compound	symmetry	case	functional	remark	result
gadolinium aluminate perovskite	-	-	r²SCAN	-	mean linear thermal expansion at 300 K 6.6 ppm/K; mean linear thermal expansion from 300 to 1000 K 8.3 ppm/K; fully quasi harmonic thermal expansion at 300 K 6.8 ppm/K; mean Gruneisen parameter at 300 K 1.33; thermal pressure at 300 K 3.9 MPa/K; zero point swelling 0.81 % of volume
hexagonal AgSnTm	P6$_3$mc, no. 186	-	r²SCAN	-	plasma energy 2.1 eV; root mean square Fermi speed 0.56 ×10⁶ m/s; coupling weighted logarithmic mean phonon energy 11 meV; coupling weighted root mean square phonon energy 13 meV; lambda times mean square phonon energy 15 meV²; phonon energy below which half of lambda lies 11 meV
Fe2SeS	P4mm	-	r²SCAN+rVV10	-	mean phonon frequency (Fe) 195 cm-1; mean phonon frequency (Se) 155 cm-1; mean phonon frequency (S) 259 cm-1
monoclinic Li$_2$SeO$_4$·H$_2$O	P2$_1$, no. 4	-	r²SCAN	-	highest phonon frequency 3676 cm-1; highest longitudinal phonon frequency at gamma 3676 cm-1; mean phonon frequency 670 cm-1; Debye temperature of the mean phonon frequency 1286 K; widest phonon gap 1928 cm-1; zero point energy 124.6 meV/atom
argyrodite ClLi$_6$O$_5$P	-	-	r²SCAN	has imaginary modes	most imaginary phonon frequency -99 cm-1; highest phonon frequency 1097 cm-1; highest longitudinal phonon frequency at gamma 1094 cm-1
inverse spinel magnesium gallate	Imma, no. 74	at T = 600 K	r²SCAN	-	frequency below which heat is carried in 100 nm grains (50%) 110 cm-1; frequency below which heat is carried in 100 nm grains (90%) 312 cm-1
YAl3N4	Cm	-	r²SCAN	-	band edge's slope at 300 K (valence edge at a fixed lattice) 0.43 meV/K; band edge's zero point shift (valence edge at a fixed lattice) 223 meV; band edge's shift at 300 K (valence edge at a fixed lattice) 315 meV
La2AgGaSe5	Cmc21	-	r²SCAN+rVV10	-	isochoric specific heat at 298 K 0.255 J/(g K)